Computed values

Crystal & Space group & Functional & Lowest optical phonon at the zone centre (negative if imaginary) [cm⁻¹] \\
\hline
Fe2PtAl3 & P4/mmm & GGA-PBEsol & 109.8 \\
GaRu₃Ti₂ & P3̄m1 & MACE-MPA-0 (machine-learned potential) & 106.7 \\
YLaMg & I4mm & GGA-PBEsol & 97.44 \\
InZnNiTi & F4̄3m & WC & 142.8 \\
Pd₂Co₅ & C2/m & PET-OMat-S (machine-learned potential) & 101.4 \\
CuGeAsSe & R3m & PET-OMat-S (machine-learned potential) & 53.06 \\
Cd₂Cu₂Ba₂S₅ & C2/m & GGA-PBEsol & 35.50 \\
CuPd₂Ca₂ & Fdd2 & SevenNet-0 (machine-learned potential) & 58.02 \\
Bi₂CdK₄ & R3̄m & GGA-PBEsol & 17.30 \\
PtTa₂ & I4/mcm & GGA-PBEsol & 74.78 \\
BaAuIn3 & I4mm & MACE-MPA-0 (machine-learned potential) & 36.74 \\
Ni2MoGe3 & Pmc21 & GGA-PBEsol & 97.00 \\
NbZr₂Hf₂N₅ & I4mm & GGA-PBEsol & 87.73 \\
AlCoTi₂ & R3m & GGA-PBEsol & 100.4 \\
LaCoC & P21/c & PET-OMat-S (machine-learned potential) & 62.22 \\
Ca2SnSe4 & Pbam & GGA-PBEsol & 47.07 \\
InAgRbCl₆ & C2 & PET-OMat-S (machine-learned potential) & 39.49 \\
W5As4 & I4/m & PET-MAD-S 1.6 (machine-learned potential) & 89.58 \\
AlNiCoTa & F4̄3m & EAM (force field) & 181.2 \\
Ba2HgSb2 & Cmc21 & GGA-PBEsol & 35.03 \\
Au₄Ta & I4/mmm & GGA-PBEsol & 49.99 \\
Cu₃Pt₂Co₂ & C2/m & GGA-PBEsol & 96.52 \\
Ti2Nb2C3 & C2/m & PET-OMat-S (machine-learned potential) & 192.3 \\
SrAgIn & P-62m & GGA-PBEsol & 60.61 \\